Relaxed structures from a DFT study of these cases:
- H2 adsorbed on a full inhibitor layer of N,N-dimethylaniline (bound by PhNMe2 → C8H10N* + ½ H2; 1.9 per nm²) on bare Ru(0001)
- the reaction C8H10N* + H2 → PhNMe2 + H* at a full inhibitor layer of N,N-dimethylaniline (bound by PhNMe2 → C8H10N* + ½ H2; 1.9 per nm²) on bare Ru(0001)

They can include metastable forms and reference structures, such as a clean host or a free molecule. Learned potentials proposed many of the starting structures, and made any amorphous part.

A slab (C24H32N3Ru100), relaxed in r2SCAN+rVV10 with the first 50 atoms held:
159
Lattice="13.485 0 0 -6.7425 11.6784 0 0 0 27.5" pbc="T T F"
Ru 0 1.557 6
Ru 2.697 1.557 6
Ru 5.394 1.557 6
Ru 8.091 1.557 6
Ru 10.788 1.557 6
Ru -1.349 3.893 6
Ru 1.348 3.893 6
Ru 4.045 3.893 6
Ru 6.742 3.893 6
Ru 9.439 3.893 6
Ru -2.697 6.229 6
Ru 0 6.229 6
Ru 2.697 6.229 6
Ru 5.394 6.229 6
Ru 8.091 6.229 6
Ru -4.046 8.564 6
Ru -1.349 8.564 6
Ru 1.348 8.564 6
Ru 4.045 8.564 6
Ru 6.742 8.564 6
Ru -5.394 10.9 6
Ru -2.697 10.9 6
Ru 0 10.9 6
Ru 2.697 10.9 6
Ru 5.394 10.9 6
Ru 1.348 0.779 8.126
Ru 4.045 0.779 8.126
Ru 6.742 0.779 8.126
Ru 9.439 0.779 8.126
Ru 12.136 0.779 8.126
Ru 0 3.114 8.126
Ru 2.697 3.114 8.126
Ru 5.394 3.114 8.126
Ru 8.091 3.114 8.126
Ru 10.788 3.114 8.126
Ru -1.349 5.45 8.126
Ru 1.348 5.45 8.126
Ru 4.045 5.45 8.126
Ru 6.742 5.45 8.126
Ru 9.439 5.45 8.126
Ru -2.697 7.786 8.126
Ru 0 7.786 8.126
Ru 2.697 7.786 8.126
Ru 5.394 7.786 8.126
Ru 8.091 7.786 8.126
Ru -4.046 10.121 8.126
Ru -1.349 10.121 8.126
Ru 1.348 10.121 8.126
Ru 4.045 10.121 8.126
Ru 6.742 10.121 8.126
Ru 8.093 1.537 10.227
Ru -0.009 1.556 10.226
Ru 2.704 1.567 10.233
Ru 5.401 1.564 10.244
Ru 10.789 1.556 10.248
Ru 1.337 3.902 10.245
Ru 4.046 3.887 10.25
Ru 6.74 3.9 10.231
Ru 9.439 3.873 10.219
Ru -2.669 6.24 10.234
Ru 2.695 6.235 10.246
Ru 5.414 6.238 10.233
Ru 8.077 6.234 10.231
Ru -4.039 8.563 10.249
Ru -1.339 8.569 10.236
Ru 1.342 8.571 10.247
Ru 4.045 8.559 10.245
Ru -0.003 10.896 10.244
Ru -1.356 3.885 10.256
Ru 0.009 6.229 10.254
Ru 6.753 8.555 10.279
Ru -5.387 10.897 10.257
Ru -2.704 10.893 10.26
Ru 2.699 10.889 10.26
Ru 5.401 10.901 10.253
Ru 1.316 0.768 12.3
Ru 4.086 0.772 12.324
Ru 6.725 0.785 12.26
Ru 9.433 0.779 12.272
Ru 12.104 0.793 12.292
Ru 8.061 3.043 12.344
Ru 5.405 3.102 12.273
Ru 10.738 3.11 12.343
Ru 2.711 3.15 12.331
Ru 4.049 5.417 12.325
Ru 6.812 5.411 12.345
Ru 9.486 5.437 12.262
Ru -1.35 5.479 12.275
Ru 1.355 5.455 12.285
Ru -2.714 7.79 12.33
Ru 2.699 7.768 12.3
Ru -1.328 10.139 12.273
Ru 4.093 10.142 12.313
Ru 6.78 10.108 12.281
Ru -0.053 3.127 12.38
Ru 0.006 7.754 12.419
Ru 8.146 7.779 12.369
Ru 5.401 7.863 12.38
Ru -4.027 10.177 12.351
Ru 1.325 10.178 12.403
H 5.391 6.246 13.227
H 3.948 5.19 13.938
C 8.852 5.696 14.34
C 1.028 0.932 14.435
C 2.373 1.41 14.364
C -0.058 1.906 14.402
C 10.077 3.463 14.412
C 1.57 3.743 14.443
C 10.058 4.926 14.37
C 7.535 5.051 14.39
C -3.246 7.688 14.39
C 5.188 8.6 14.383
C 2.781 9.191 14.419
C -3.54 10.779 14.357
N 3.507 0.54 14.455
C 2.653 2.824 14.456
C 8.759 2.834 14.462
C 0.202 3.308 14.513
C 7.561 3.593 14.465
N 8.87 7.144 14.48
C 1.061 7.406 14.492
C 2.464 7.798 14.453
C 0.022 8.369 14.536
N 4.135 9.644 14.459
C 0.376 9.768 14.468
C 1.74 10.187 14.509
H 12.444 1.549 14.703
H 1.813 4.761 14.727
H -2.498 5.406 14.659
H 6.108 9.098 14.7
H -2.613 10.286 14.66
H 8.706 1.808 14.816
H 6.651 3.109 14.811
H 3.601 3.171 14.833
H 3.191 7.095 14.834
H -3.284 8.664 14.85
H -0.365 10.486 14.798
H -5.918 11.629 14.844
H -0.54 3.974 14.94
H 0.835 6.421 14.881
H 1.971 11.174 14.884
H 6.772 5.517 15.008
H -2.564 7.088 15.005
H -0.928 8.106 14.977
H 10.836 3.025 15.064
H 4.989 7.792 15.098
H -4.312 10.497 15.09
H 5.465 10.97 15.343
H 3.817 11.573 15.282
H 5.287 0.196 15.483
H 4.786 1.876 15.495
C 4.421 10.685 15.458
C 4.426 0.854 15.561
H 7.15 7.281 15.713
C 8.182 7.616 15.694
H 8.193 8.704 15.689
H 3.926 0.694 16.524
H 4.251 10.3 16.47
H 8.706 7.251 16.587

A slab (C24H32N3Ru100), relaxed in r2SCAN+rVV10 with the first 50 atoms held:
159
Lattice="13.485 0 0 -6.7425 11.6784 0 0 0 27.5" pbc="T T F"
Ru 0 1.557 6
Ru 2.697 1.557 6
Ru 5.394 1.557 6
Ru 8.091 1.557 6
Ru 10.788 1.557 6
Ru -1.349 3.893 6
Ru 1.348 3.893 6
Ru 4.045 3.893 6
Ru 6.742 3.893 6
Ru 9.439 3.893 6
Ru -2.697 6.229 6
Ru 0 6.229 6
Ru 2.697 6.229 6
Ru 5.394 6.229 6
Ru 8.091 6.229 6
Ru -4.046 8.564 6
Ru -1.349 8.564 6
Ru 1.348 8.564 6
Ru 4.045 8.564 6
Ru 6.742 8.564 6
Ru -5.394 10.9 6
Ru -2.697 10.9 6
Ru 0 10.9 6
Ru 2.697 10.9 6
Ru 5.394 10.9 6
Ru 1.348 0.779 8.126
Ru 4.045 0.779 8.126
Ru 6.742 0.779 8.126
Ru 9.439 0.779 8.126
Ru 12.136 0.779 8.126
Ru 0 3.114 8.126
Ru 2.697 3.114 8.126
Ru 5.394 3.114 8.126
Ru 8.091 3.114 8.126
Ru 10.788 3.114 8.126
Ru -1.349 5.45 8.126
Ru 1.348 5.45 8.126
Ru 4.045 5.45 8.126
Ru 6.742 5.45 8.126
Ru 9.439 5.45 8.126
Ru -2.697 7.786 8.126
Ru 0 7.786 8.126
Ru 2.697 7.786 8.126
Ru 5.394 7.786 8.126
Ru 8.091 7.786 8.126
Ru -4.046 10.121 8.126
Ru -1.349 10.121 8.126
Ru 1.348 10.121 8.126
Ru 4.045 10.121 8.126
Ru 6.742 10.121 8.126
Ru 8.094 1.537 10.229
Ru -0.003 1.558 10.225
Ru 2.707 1.573 10.237
Ru 5.402 1.567 10.241
Ru 10.788 1.558 10.245
Ru 1.338 3.901 10.245
Ru 6.743 3.904 10.244
Ru 9.435 3.873 10.221
Ru -2.67 6.244 10.231
Ru 2.695 6.228 10.249
Ru 5.404 6.231 10.224
Ru 8.069 6.235 10.233
Ru -1.339 8.569 10.237
Ru 1.345 8.57 10.249
Ru 4.049 8.559 10.245
Ru -0.003 10.897 10.242
Ru -1.358 3.887 10.255
Ru 4.046 3.887 10.261
Ru 0.013 6.231 10.254
Ru 6.748 8.55 10.284
Ru -4.041 8.564 10.252
Ru -5.386 10.897 10.258
Ru -2.703 10.894 10.263
Ru 2.703 10.887 10.262
Ru 5.4 10.899 10.255
Ru 1.32 0.779 12.295
Ru 4.092 0.774 12.325
Ru 6.727 0.786 12.261
Ru 9.441 0.777 12.275
Ru 12.109 0.793 12.285
Ru 5.402 3.127 12.279
Ru 10.741 3.108 12.344
Ru 1.359 5.448 12.285
Ru 9.487 5.441 12.261
Ru -1.352 5.478 12.27
Ru 4.101 5.457 12.271
Ru -2.716 7.795 12.331
Ru 2.715 7.753 12.31
Ru -1.324 10.14 12.272
Ru 4.104 10.132 12.32
Ru 6.778 10.113 12.281
Ru 8.064 3.046 12.35
Ru -0.053 3.129 12.384
Ru 2.725 3.188 12.384
Ru 6.749 5.427 12.352
Ru 0.012 7.754 12.424
Ru 5.398 7.81 12.369
Ru 8.136 7.775 12.374
Ru -4.028 10.183 12.358
Ru 1.324 10.174 12.396
C 8.862 5.707 14.333
C 1.088 1.023 14.433
C 2.448 1.457 14.381
C 0.039 2.039 14.424
C 10.084 3.474 14.416
C 1.746 3.827 14.432
C 10.068 4.936 14.367
C 7.547 5.063 14.377
C -3.241 7.697 14.389
C 5.203 8.539 14.372
C 2.801 9.154 14.412
C -3.548 10.792 14.366
N 3.543 0.544 14.465
C 8.766 2.847 14.475
C 2.784 2.854 14.494
C 0.349 3.433 14.487
C 7.569 3.607 14.47
N 8.876 7.153 14.483
C 1.054 7.392 14.493
C 2.466 7.763 14.461
C 0.03 8.37 14.537
N 4.16 9.595 14.456
C 0.402 9.765 14.468
C 1.772 10.164 14.496
H -2.488 5.414 14.656
H 6.129 9.029 14.685
H -2.635 10.276 14.667
H -0.943 1.718 14.764
H 8.711 1.821 14.83
H 6.657 3.129 14.816
H 2.014 4.823 14.769
H -0.326 10.495 14.798
H 0.857 0.054 14.858
H 3.74 3.146 14.897
H -0.363 4.121 14.932
H 4.576 5.265 14.873
H 0.813 6.409 14.881
H 3.177 7.07 14.888
H -3.279 8.672 14.851
H 2.02 11.149 14.865
H 6.779 5.547 14.976
H -2.557 7.098 15.003
H -0.924 8.122 14.98
H 10.849 3.037 15.059
H 5.003 7.731 15.089
H -4.331 10.53 15.094
H 5.501 10.923 15.319
H 3.847 11.509 15.319
H 4.969 1.8 15.41
C 4.464 10.624 15.463
H 5.26 0.077 15.553
C 4.486 0.838 15.558
H 4.441 5.274 15.619
H 7.172 7.268 15.743
C 8.201 7.614 15.709
H 8.2 8.702 15.708
H 3.966 0.82 16.523
H 4.329 10.222 16.474
H 8.743 7.251 16.592

A slab (C16H21N2Ru100), relaxed in r2SCAN+rVV10 with the first 50 atoms held:
139
Lattice="13.485 0 0 -6.7425 11.6784 0 0 0 27.5" pbc="T T F"
Ru 0 1.557 6
Ru 2.697 1.557 6
Ru 5.394 1.557 6
Ru 8.091 1.557 6
Ru 10.788 1.557 6
Ru -1.349 3.893 6
Ru 1.348 3.893 6
Ru 4.045 3.893 6
Ru 6.742 3.893 6
Ru 9.439 3.893 6
Ru -2.697 6.229 6
Ru 0 6.229 6
Ru 2.697 6.229 6
Ru 5.394 6.229 6
Ru 8.091 6.229 6
Ru -4.046 8.564 6
Ru -1.349 8.564 6
Ru 1.348 8.564 6
Ru 4.045 8.564 6
Ru 6.742 8.564 6
Ru -5.394 10.9 6
Ru -2.697 10.9 6
Ru 0 10.9 6
Ru 2.697 10.9 6
Ru 5.394 10.9 6
Ru 1.348 0.779 8.126
Ru 4.045 0.779 8.126
Ru 6.742 0.779 8.126
Ru 9.439 0.779 8.126
Ru 12.136 0.779 8.126
Ru 0 3.114 8.126
Ru 2.697 3.114 8.126
Ru 5.394 3.114 8.126
Ru 8.091 3.114 8.126
Ru 10.788 3.114 8.126
Ru -1.349 5.45 8.126
Ru 1.348 5.45 8.126
Ru 4.045 5.45 8.126
Ru 6.742 5.45 8.126
Ru 9.439 5.45 8.126
Ru -2.697 7.786 8.126
Ru 0 7.786 8.126
Ru 2.697 7.786 8.126
Ru 5.394 7.786 8.126
Ru 8.091 7.786 8.126
Ru -4.046 10.121 8.126
Ru -1.349 10.121 8.126
Ru 1.348 10.121 8.126
Ru 4.045 10.121 8.126
Ru 6.742 10.121 8.126
Ru 8.091 1.536 10.24
Ru -0.009 1.555 10.225
Ru 2.701 1.57 10.232
Ru 5.405 1.562 10.239
Ru 10.789 1.551 10.245
Ru 1.338 3.903 10.235
Ru 6.742 3.902 10.246
Ru 9.435 3.87 10.219
Ru -2.674 6.247 10.237
Ru 5.396 6.232 10.245
Ru 8.07 6.235 10.234
Ru -1.338 8.571 10.236
Ru -5.392 10.894 10.246
Ru -2.699 10.888 10.246
Ru -1.357 3.888 10.252
Ru 4.043 3.889 10.252
Ru 0.012 6.233 10.264
Ru 2.692 6.23 10.251
Ru -4.042 8.562 10.251
Ru 1.357 8.565 10.255
Ru 4.043 8.566 10.252
Ru 6.755 8.562 10.276
Ru 0.004 10.898 10.254
Ru 2.702 10.887 10.258
Ru 5.395 10.896 10.257
Ru 6.74 0.737 12.283
Ru 9.428 0.723 12.293
Ru 1.317 0.77 12.29
Ru 4.08 0.774 12.31
Ru 12.107 0.753 12.297
Ru 8.066 3.045 12.34
Ru 5.398 3.118 12.274
Ru 10.748 3.111 12.33
Ru 9.482 5.437 12.256
Ru -1.332 5.495 12.281
Ru 1.374 5.499 12.31
Ru 4.061 5.459 12.302
Ru 0.014 7.779 12.305
Ru 2.689 7.791 12.305
Ru 5.383 7.826 12.329
Ru -1.31 10.119 12.283
Ru 1.357 10.121 12.309
Ru 4.075 10.112 12.305
Ru 6.733 10.093 12.298
Ru -0.046 3.129 12.365
Ru 2.72 3.171 12.366
Ru 6.762 5.416 12.402
Ru -2.695 7.8 12.359
Ru 8.137 7.775 12.376
Ru -4.028 10.184 12.354
H 5.362 6.274 13.361
C 8.883 5.692 14.347
C -3.48 10.819 14.347
N 3.589 0.578 14.438
C 1.133 0.985 14.433
C 2.477 1.474 14.396
C 0.042 1.945 14.414
C 10.163 3.493 14.407
C 1.653 3.807 14.427
C 7.592 5.003 14.416
C 10.11 4.955 14.362
C -3.265 7.725 14.414
C 8.874 2.819 14.457
C 2.747 2.891 14.494
C 0.284 3.347 14.49
C 7.656 3.544 14.479
N 8.861 7.143 14.452
H -2.453 5.462 14.631
H -2.551 10.315 14.627
H 12.552 1.566 14.719
H 1.85 4.839 14.716
H 0.927 0.001 14.833
H 8.858 1.783 14.786
H 6.769 3.035 14.842
H 3.689 3.242 14.888
H -0.461 4.01 14.913
H -3.35 8.705 14.856
H 10.947 3.067 15.032
H -2.568 7.161 15.041
H 6.834 5.443 15.057
H -4.243 10.549 15.091
H 5.463 0.211 15.265
H 4.955 1.891 15.387
H 6.998 7.37 15.434
C 4.612 0.863 15.459
H 8.08 8.748 15.524
C 8.038 7.662 15.563
H 4.207 0.672 16.46
H 8.424 7.305 16.525

A slab (C16H21N2Ru100), relaxed in r2SCAN+rVV10 with the first 50 atoms held:
139
Lattice="13.485 0 0 -6.7425 11.6784 0 0 0 27.5" pbc="T T F"
Ru 0 1.557 6
Ru 2.697 1.557 6
Ru 5.394 1.557 6
Ru 8.091 1.557 6
Ru 10.788 1.557 6
Ru -1.348 3.893 6
Ru 1.348 3.893 6
Ru 4.045 3.893 6
Ru 6.742 3.893 6
Ru 9.44 3.893 6
Ru -2.697 6.228 6
Ru 0 6.228 6
Ru 2.697 6.228 6
Ru 5.394 6.228 6
Ru 8.091 6.228 6
Ru -4.045 8.564 6
Ru -1.348 8.564 6
Ru 1.348 8.564 6
Ru 4.045 8.564 6
Ru 6.742 8.564 6
Ru -5.394 10.9 6
Ru -2.697 10.9 6
Ru 0 10.9 6
Ru 2.697 10.9 6
Ru 5.394 10.9 6
Ru 1.348 0.779 8.126
Ru 4.045 0.779 8.126
Ru 6.742 0.779 8.126
Ru 9.44 0.779 8.126
Ru 12.136 0.779 8.126
Ru 0 3.114 8.126
Ru 2.697 3.114 8.126
Ru 5.394 3.114 8.126
Ru 8.091 3.114 8.126
Ru 10.788 3.114 8.126
Ru -1.348 5.45 8.126
Ru 1.348 5.45 8.126
Ru 4.045 5.45 8.126
Ru 6.742 5.45 8.126
Ru 9.44 5.45 8.126
Ru -2.697 7.786 8.126
Ru 0 7.786 8.126
Ru 2.697 7.786 8.126
Ru 5.394 7.786 8.126
Ru 8.091 7.786 8.126
Ru -4.045 10.121 8.126
Ru -1.348 10.121 8.126
Ru 1.348 10.121 8.126
Ru 4.045 10.121 8.126
Ru 6.742 10.121 8.126
Ru 8.091 1.535 10.238
Ru -0.01 1.556 10.224
Ru 2.701 1.571 10.234
Ru 5.405 1.563 10.24
Ru 10.789 1.555 10.246
Ru 1.339 3.904 10.237
Ru 6.74 3.899 10.239
Ru 9.437 3.869 10.224
Ru -2.675 6.248 10.238
Ru 5.398 6.233 10.246
Ru 8.071 6.237 10.23
Ru -4.041 8.564 10.249
Ru -1.339 8.57 10.237
Ru 1.353 8.566 10.25
Ru -5.393 10.892 10.249
Ru -2.699 10.889 10.247
Ru -1.36 3.888 10.251
Ru 4.044 3.885 10.254
Ru 0.012 6.234 10.264
Ru 2.694 6.229 10.261
Ru 4.044 8.563 10.261
Ru 6.754 8.566 10.269
Ru 0.003 10.897 10.255
Ru 2.702 10.885 10.257
Ru 5.395 10.895 10.258
Ru 6.742 0.735 12.283
Ru 9.429 0.724 12.291
Ru 1.313 0.771 12.29
Ru 4.081 0.775 12.309
Ru 12.104 0.755 12.297
Ru 8.064 3.04 12.34
Ru 5.4 3.131 12.278
Ru 10.742 3.11 12.341
Ru 6.76 5.42 12.343
Ru 9.484 5.439 12.259
Ru -1.333 5.496 12.279
Ru 1.355 5.491 12.312
Ru 4.088 5.46 12.302
Ru 0.014 7.776 12.305
Ru 2.685 7.794 12.33
Ru 5.393 7.804 12.324
Ru -1.31 10.119 12.285
Ru 1.356 10.122 12.308
Ru 4.074 10.123 12.309
Ru 6.727 10.1 12.298
Ru -0.052 3.129 12.367
Ru 2.713 3.167 12.368
Ru -2.701 7.8 12.362
Ru 8.126 7.772 12.37
Ru -4.029 10.184 12.355
H 4.057 6.997 13.4
C 8.829 5.716 14.343
C -3.486 10.829 14.347
N 3.587 0.588 14.438
C 1.131 1 14.431
C 2.477 1.488 14.394
C 0.042 1.963 14.42
C 10.085 3.502 14.411
C 1.656 3.822 14.421
C 7.528 5.044 14.381
C 10.047 4.965 14.375
N 8.826 7.165 14.446
C -3.293 7.733 14.412
C 8.784 2.846 14.466
C 2.749 2.904 14.496
C 0.286 3.363 14.491
C 7.576 3.587 14.465
H -2.558 10.323 14.631
H 12.553 1.587 14.73
H 1.855 4.855 14.709
H -2.517 5.462 14.658
H 0.925 0.019 14.838
H 8.752 1.815 14.808
H 6.675 3.091 14.813
H 3.691 3.254 14.892
H -0.459 4.03 14.911
H -3.37 8.714 14.853
H 10.864 3.067 15.037
H 6.738 5.509 14.967
H -2.605 7.162 15.043
H -4.252 10.562 15.089
H 5.46 0.219 15.266
H 4.947 1.897 15.399
H 6.965 7.405 15.433
C 4.607 0.868 15.463
H 8.051 8.781 15.507
C 8.006 7.695 15.554
H 4.2 0.668 16.461
H 8.395 7.344 16.518

A slab (C24H30N3Ru100), relaxed in r2SCAN+rVV10 with the first 50 atoms held:
157
Lattice="13.485 0 0 -6.7425 11.6784 0 0 0 27.5" pbc="T T F"
Ru 0 1.557 6
Ru 2.697 1.557 6
Ru 5.394 1.557 6
Ru 8.091 1.557 6
Ru 10.788 1.557 6
Ru -1.349 3.893 6
Ru 1.348 3.893 6
Ru 4.045 3.893 6
Ru 6.742 3.893 6
Ru 9.439 3.893 6
Ru -2.697 6.229 6
Ru 0 6.229 6
Ru 2.697 6.229 6
Ru 5.394 6.229 6
Ru 8.091 6.229 6
Ru -4.046 8.564 6
Ru -1.349 8.564 6
Ru 1.348 8.564 6
Ru 4.045 8.564 6
Ru 6.742 8.564 6
Ru -5.394 10.9 6
Ru -2.697 10.9 6
Ru 0 10.9 6
Ru 2.697 10.9 6
Ru 5.394 10.9 6
Ru 1.348 0.779 8.126
Ru 4.045 0.779 8.126
Ru 6.742 0.779 8.126
Ru 9.439 0.779 8.126
Ru 12.136 0.779 8.126
Ru 0 3.114 8.126
Ru 2.697 3.114 8.126
Ru 5.394 3.114 8.126
Ru 8.091 3.114 8.126
Ru 10.788 3.114 8.126
Ru -1.349 5.45 8.126
Ru 1.348 5.45 8.126
Ru 4.045 5.45 8.126
Ru 6.742 5.45 8.126
Ru 9.439 5.45 8.126
Ru -2.697 7.786 8.126
Ru 0 7.786 8.126
Ru 2.697 7.786 8.126
Ru 5.394 7.786 8.126
Ru 8.091 7.786 8.126
Ru -4.046 10.121 8.126
Ru -1.349 10.121 8.126
Ru 1.348 10.121 8.126
Ru 4.045 10.121 8.126
Ru 6.742 10.121 8.126
Ru 8.094 1.537 10.23
Ru -0.004 1.559 10.225
Ru 2.707 1.573 10.237
Ru 5.404 1.566 10.239
Ru 10.788 1.557 10.245
Ru 1.338 3.901 10.246
Ru 6.744 3.904 10.246
Ru 9.435 3.874 10.222
Ru -2.671 6.244 10.232
Ru 2.695 6.228 10.249
Ru 5.403 6.231 10.22
Ru 8.069 6.235 10.233
Ru -1.338 8.568 10.238
Ru 1.345 8.57 10.249
Ru 4.05 8.559 10.244
Ru -0.003 10.897 10.242
Ru -1.358 3.886 10.256
Ru 4.046 3.888 10.262
Ru 0.012 6.23 10.255
Ru 6.748 8.549 10.283
Ru -4.041 8.565 10.253
Ru -5.386 10.897 10.259
Ru -2.702 10.894 10.263
Ru 2.702 10.887 10.263
Ru 5.4 10.9 10.255
Ru 1.319 0.781 12.295
Ru 4.094 0.776 12.324
Ru 6.729 0.785 12.262
Ru 9.441 0.776 12.276
Ru 12.109 0.792 12.285
Ru 5.402 3.129 12.28
Ru 10.742 3.109 12.345
Ru 1.36 5.448 12.286
Ru 9.486 5.442 12.263
Ru -1.353 5.477 12.271
Ru 4.105 5.456 12.269
Ru -2.717 7.796 12.332
Ru 2.717 7.754 12.307
Ru -1.324 10.14 12.272
Ru 4.105 10.13 12.32
Ru 6.778 10.115 12.281
Ru 8.065 3.046 12.352
Ru -0.051 3.129 12.385
Ru 2.727 3.187 12.383
Ru 6.744 5.424 12.356
Ru 0.011 7.753 12.418
Ru 5.4 7.81 12.365
Ru 8.136 7.774 12.374
Ru -4.027 10.184 12.358
Ru 1.325 10.173 12.399
C 8.862 5.705 14.335
C 1.106 1.035 14.434
C 2.466 1.471 14.386
C 0.053 2.047 14.426
C 10.094 3.477 14.417
C 1.757 3.838 14.43
C 10.071 4.939 14.369
C 7.549 5.054 14.378
C -3.246 7.7 14.39
C 5.213 8.535 14.369
C 2.81 9.136 14.412
C -3.537 10.801 14.364
N 3.558 0.552 14.463
C 8.781 2.844 14.474
C 2.799 2.869 14.498
C 0.361 3.442 14.487
C 7.579 3.597 14.47
N 8.873 7.152 14.484
C 1.07 7.368 14.49
C 2.479 7.744 14.46
C 0.041 8.341 14.537
N 4.166 9.585 14.456
C 0.407 9.737 14.471
C 1.775 10.143 14.498
H -2.487 5.422 14.657
H 6.138 9.028 14.681
H -2.625 10.283 14.665
H -0.927 1.724 14.768
H 8.73 1.817 14.827
H 6.67 3.113 14.815
H 2.024 4.835 14.764
H -3.288 8.677 14.848
H -0.325 10.461 14.806
H 0.878 0.067 14.863
H 3.759 3.172 14.886
H -0.352 4.129 14.933
H 0.829 6.384 14.873
H 3.196 7.046 14.874
H 2.018 11.125 14.876
H 6.77 5.533 14.969
H -2.562 7.105 15.007
H -0.911 8.086 14.978
H 10.862 3.043 15.061
H 5.02 7.726 15.086
H -4.318 10.541 15.096
H 5.501 10.92 15.318
H 3.844 11.496 15.322
H 5.319 0.115 15.489
H 4.94 1.824 15.452
C 4.466 10.615 15.464
C 4.507 0.833 15.553
C 8.201 7.611 15.713
H 8.196 8.7 15.711
H 7.174 7.261 15.751
H 4.008 0.735 16.524
H 4.335 10.211 16.475
H 8.748 7.251 16.594

A slab (C16H21N2Ru100), relaxed in r2SCAN+rVV10 with the first 50 atoms held:
139
Lattice="13.485 0 0 -6.7425 11.6784 0 0 0 27.5" pbc="T T F"
Ru 0 1.557 6
Ru 2.697 1.557 6
Ru 5.394 1.557 6
Ru 8.091 1.557 6
Ru 10.788 1.557 6
Ru -1.349 3.893 6
Ru 1.348 3.893 6
Ru 4.045 3.893 6
Ru 6.742 3.893 6
Ru 9.439 3.893 6
Ru -2.697 6.229 6
Ru 0 6.229 6
Ru 2.697 6.229 6
Ru 5.394 6.229 6
Ru 8.091 6.229 6
Ru -4.046 8.564 6
Ru -1.349 8.564 6
Ru 1.348 8.564 6
Ru 4.045 8.564 6
Ru 6.742 8.564 6
Ru -5.394 10.9 6
Ru -2.697 10.9 6
Ru 0 10.9 6
Ru 2.697 10.9 6
Ru 5.394 10.9 6
Ru 1.348 0.779 8.126
Ru 4.045 0.779 8.126
Ru 6.742 0.779 8.126
Ru 9.439 0.779 8.126
Ru 12.136 0.779 8.126
Ru 0 3.114 8.126
Ru 2.697 3.114 8.126
Ru 5.394 3.114 8.126
Ru 8.091 3.114 8.126
Ru 10.788 3.114 8.126
Ru -1.349 5.45 8.126
Ru 1.348 5.45 8.126
Ru 4.045 5.45 8.126
Ru 6.742 5.45 8.126
Ru 9.439 5.45 8.126
Ru -2.697 7.786 8.126
Ru 0 7.786 8.126
Ru 2.697 7.786 8.126
Ru 5.394 7.786 8.126
Ru 8.091 7.786 8.126
Ru -4.046 10.121 8.126
Ru -1.349 10.121 8.126
Ru 1.348 10.121 8.126
Ru 4.045 10.121 8.126
Ru 6.742 10.121 8.126
Ru 8.091 1.534 10.24
Ru -0.009 1.555 10.223
Ru 2.702 1.57 10.233
Ru 5.406 1.562 10.237
Ru 10.788 1.553 10.244
Ru 1.341 3.904 10.238
Ru 6.744 3.901 10.249
Ru 9.435 3.872 10.221
Ru -2.674 6.248 10.238
Ru 5.399 6.231 10.24
Ru 8.073 6.236 10.231
Ru -1.341 8.571 10.236
Ru -2.698 10.888 10.242
Ru 5.39 10.897 10.246
Ru -1.357 3.888 10.251
Ru 4.043 3.89 10.257
Ru 0.015 6.233 10.267
Ru 2.694 6.227 10.257
Ru -4.042 8.561 10.257
Ru 1.357 8.564 10.253
Ru 4.043 8.563 10.254
Ru 6.755 8.563 10.282
Ru -5.394 10.893 10.253
Ru 0.003 10.896 10.254
Ru 2.702 10.883 10.26
Ru 6.739 0.735 12.281
Ru 9.431 0.722 12.293
Ru 1.318 0.781 12.288
Ru 4.083 0.779 12.307
Ru 12.108 0.75 12.29
Ru 8.066 3.039 12.34
Ru 5.399 3.133 12.277
Ru 10.748 3.107 12.33
Ru 9.483 5.438 12.261
Ru -1.329 5.491 12.281
Ru 1.371 5.496 12.316
Ru 4.093 5.473 12.285
Ru 0.015 7.781 12.304
Ru 2.705 7.78 12.308
Ru 5.37 7.781 12.307
Ru -1.309 10.115 12.286
Ru 1.354 10.116 12.309
Ru 4.071 10.105 12.305
Ru 6.693 10.115 12.312
Ru -0.045 3.124 12.364
Ru 2.723 3.167 12.376
Ru 6.745 5.423 12.365
Ru 8.123 7.743 12.412
Ru -2.684 7.788 12.365
Ru -4.004 10.196 12.39
H 8.067 9.367 13.3
C 8.89 5.67 14.35
N 3.637 0.606 14.447
C 1.183 1.004 14.434
C 2.525 1.501 14.411
C 0.087 1.958 14.423
C 10.152 3.464 14.411
C 1.687 3.828 14.42
C 10.112 4.925 14.37
C 7.591 4.992 14.386
C -3.247 7.701 14.421
C -3.426 10.844 14.371
C 8.856 2.802 14.46
C 2.786 2.917 14.508
C 0.319 3.36 14.486
C 7.643 3.536 14.472
N 8.879 7.115 14.47
H -2.453 5.427 14.647
H -2.494 10.342 14.648
H -0.884 1.573 14.73
H 1.878 4.863 14.709
H 0.981 0.016 14.826
H 8.83 1.767 14.792
H 6.749 3.037 14.831
H 3.727 3.277 14.897
H -0.429 4.019 14.913
H -3.334 8.687 14.852
H 10.935 3.029 15.031
H 6.802 5.456 14.975
H -2.549 7.142 15.052
H -4.181 10.582 15.125
H 5.532 0.259 15.232
C 4.677 0.901 15.446
H 5.005 1.933 15.371
H 7.026 7.355 15.473
C 8.074 7.616 15.604
H 8.145 8.701 15.609
H 4.295 0.701 16.454
H 8.457 7.213 16.548
